DFT results

## Cs2SrF4 [I4/mmm]
mBEEF results
calculated bandgap: 6.50 eV

## BiRhSe [P2_13], under 3 GPa pressure
HSEsol results
calculated bandgap: 0.70 eV

## cubic pyrochlore calcium pyrotantalate, ε_[111] = +1.6%, uniaxial
HSEsol results
calculated bandgap: 3.69 eV

## Pb2HfBaO6 [P4mm]
PBEsol results
calculated bandgap: 0.57 eV

## Ti [R-3m], -0.8% uniaxial strain along [1-100]
PBEsol results
calculated bandgap: 0.00 eV
measured: unstrained Ti (P63/mmc): band gap = 0 eV (a metal, no gap)

## Au3ZrS4 [P-43m]
LDA results
calculated bandgap: 0.00 eV

## Co3Pd4Ni [Pmm2], -0.5% uniaxial strain along [010]
HSE06 results
calculated bandgap: 0.00 eV

## FeCoPtPd [Pmmm], on the lattice of FeCoPtNi
PBEsol+DMFT results
calculated bandgap: 0.00 eV

## Ni6Sc2B [Fm-3m], +2.4% strain along [110], no Poisson relaxation
HSE06 results
calculated bandgap: 0.00 eV

## ordered Mg0.5Cd0.5S [Cm]
mTASK results
calculated bandgap: 4.19 eV

## VPd4Au3 [Fmmm], -3% biaxial strain in the (001) plane
PBEsol results
calculated bandgap: 0.00 eV

## antimony monophosphide [C2/m], under 0.5 GPa pressure
HSE06 results
calculated bandgap: 0.00 eV